Simulation summary

[r2SCAN+SOC] SrLaTa2O3N3 [P1]: undoped Seebeck coefficient along the best-conducting direction at 900 K = -372 μV K⁻¹, S (undoped, second-best conducting axis, 900 K) = -868 μV K⁻¹, thermopower S at 900 K (undoped, direction of third-highest electrical conductivity) = 640 μV K⁻¹
[HSE06+SOC] NbRhSi [Pnma]: a-axis Seebeck coefficient αa (undoped, T = 300 K) = 12 μV K⁻¹, a-axis Seebeck coefficient αa (undoped, T = 600 K) = 15 μV K⁻¹, a-axis Seebeck coefficient αa (undoped, T = 900 K) = 15 μV K⁻¹, undoped b-axis Seebeck coefficient at 300 K = 6 μV K⁻¹, undoped b-axis Seebeck coefficient at 600 K = 4 μV K⁻¹, undoped b-axis Seebeck coefficient at 900 K = 2 μV K⁻¹
[r2SCAN+SOC] OSZn2 [I-42d]: intrinsic S at 900 K = -780 μV K⁻¹
[HSE06+SOC] SrCuScSe2S [Cmcm]: intrinsic S at 900 K = -143 μV K⁻¹
[r2SCAN+SOC] TaNiB2 [Pnma] (remark: The undoped crystal's own electrons and holes change the coefficient by 10 μV/K or more up to 10²¹ per cm³ at 300 K, up to 10²¹ at 600 K and up to 10²¹ at 900 K, and the second set's often at heavier doping and lower temperature too. Those values hang on the overlap, and on giving electrons and holes the same relaxation time. r2SCAN can close a real gap. HSE06 gives these bands no gap): a-axis Seebeck coefficient αa (undoped, T = 300 K) = -1 μV K⁻¹, a-axis Seebeck coefficient αa (undoped, T = 600 K) = -2 μV K⁻¹, a-axis Seebeck coefficient αa (undoped, T = 900 K) = -5 μV K⁻¹, undoped b-axis Seebeck coefficient at 300 K = 1 μV K⁻¹, undoped b-axis Seebeck coefficient at 600 K = 4 μV K⁻¹, undoped b-axis Seebeck coefficient at 900 K = 7 μV K⁻¹
[HSE06+SOC] Be2GeP4Sn [I-4]: a-axis Seebeck coefficient αa (undoped, T = 900 K) = -27 μV K⁻¹, intrinsic Seebeck coefficient along the c axis at 900 K = 552 μV K⁻¹
[r2SCAN+SOC] Ga3InN4 [P3m1] (remark: The undoped crystal's own electrons and holes change the coefficient by 10 μV/K or more up to 10¹⁸ per cm³ at 900 K, and the second set's often at heavier doping and lower temperature too. Those values hang on the gap, and on giving electrons and holes the same relaxation time. r2SCAN usually makes a gap too narrow. HSE06 gives these bands a gap of 1.85 eV): intrinsic S at 600 K = -716 μV K⁻¹, intrinsic S at 900 K = -471 μV K⁻¹
[r2SCAN+SOC] Ag3AsS4 [Pmn21] (remark: The undoped crystal's own electrons and holes change the coefficient by 10 μV/K or more up to 10¹⁹ per cm³ at 900 K, and the second set's often at heavier doping and lower temperature too. Those values hang on the gap, and on giving electrons and holes the same relaxation time. r2SCAN usually makes a gap too narrow. HSE06 gives these bands a gap of 1.56 eV): a-axis Seebeck coefficient αa (undoped, T = 600 K) = -359 μV K⁻¹, a-axis Seebeck coefficient αa (undoped, T = 900 K) = -264 μV K⁻¹, undoped b-axis Seebeck coefficient at 600 K = -592 μV K⁻¹, undoped b-axis Seebeck coefficient at 900 K = -399 μV K⁻¹, intrinsic Seebeck coefficient along the c axis at 600 K = -610 μV K⁻¹, intrinsic Seebeck coefficient along the c axis at 900 K = -400 μV K⁻¹
[r2SCAN+SOC] marcasite-type FeP2 [Pnnm] (remark: The undoped crystal's own electrons and holes change the coefficient by 10 μV/K or more up to 10¹⁹ per cm³ at 600 K and up to 10²⁰ at 900 K, and the second set's often at heavier doping and lower temperature too. Those values, of which some even have their sign reversed, hang on the gap, and on giving electrons and holes the same relaxation time. r2SCAN usually makes a gap too narrow. HSE06 gives these bands a gap of 1.54 eV): intrinsic S at 600 K = -224 μV K⁻¹, intrinsic S at 900 K = -180 μV K⁻¹
[HSE06+SOC] Ga4AlSb5 [R3m]: intrinsic S at 600 K = -401 μV K⁻¹, intrinsic S at 900 K = -281 μV K⁻¹
[r2SCAN+SOC] TlSe-type GaInTe2 (remark: The undoped crystal's own electrons and holes change the coefficient by 10 μV/K or more up to 10²⁰ per cm³ at 300 K, up to 10²⁰ at 600 K and up to 10²⁰ at 900 K, and the second set's often at heavier doping and lower temperature too. Those values, of which some even have their sign reversed, hang on the overlap, and on giving electrons and holes the same relaxation time. r2SCAN can close a real gap. HSE06 gives these bands a gap of 0.05 eV): a-axis Seebeck coefficient αa (undoped, T = 300 K) = 11 μV K⁻¹, a-axis Seebeck coefficient αa (undoped, T = 600 K) = 8 μV K⁻¹, a-axis Seebeck coefficient αa (undoped, T = 900 K) = -2 μV K⁻¹, intrinsic Seebeck coefficient along the c axis at 300 K = -122 μV K⁻¹, intrinsic Seebeck coefficient along the c axis at 600 K = -163 μV K⁻¹, intrinsic Seebeck coefficient along the c axis at 900 K = -171 μV K⁻¹
[r2SCAN+SOC] SSr2Te [R-3m]: a-axis Seebeck coefficient αa (undoped, T = 900 K) = -295 μV K⁻¹, intrinsic Seebeck coefficient along the c axis at 900 K = -829 μV K⁻¹